First-principles data

orthorhombic Ge5 Ir3 Nd2 [Ibam, No. 72] by DFT (r2SCAN) -> elastic constant C11 242 GPa, elastic constant C12 111 GPa, elastic constant C13 110 GPa, elastic constant C22 254 GPa, elastic constant C23 100 GPa, elastic constant C33 200 GPa
tetragonal Ca2 Ni4 Rh1 Sb3 [P-4m2, No. 115] by DFT (r2SCAN) -> d ln M/d ln V 9.96, bulk modulus (K) 96.8 GPa